C16H15N [P21]
functional: r²SCAN+rVV10
m_e* (DOS): 2.5 m_0
conduction band effective density of states N_c at room temperature: 1e+20 cm⁻³
energy distance from the lowest conduction band to the next: 0.23 eV
effective hole mass: 6.3 m_0
hole density-of-states effective mass: 5.9 m_0
N_V (300 K): 3.6e+20 cm⁻³

Gd3AcV4O16 [C222]
functional: r2SCAN
electric field gradient V_zz at Ac: 8.56 ×10²¹ V/m²
quadrupole asymmetry parameter for actinium: 0.68